First-principles data

Mn2Ag4GaPb (R-3m) by PBE -> volume 18.5 Å³/atom
Al2NP (P3m1) by HSE06 -> calculated smallest valence-to-conduction band gap at the same k-point 0.246 eV
BAl5N6 (R3) by SevenNet-l3i5 (machine-learned potential) -> ΔHf -1.28 eV per atom
SnSi3Ge4 (Pm) by r2SCAN -> ΔE relative to the Cm ordered structure (42% unlike pairs) -6.162 meV atom⁻¹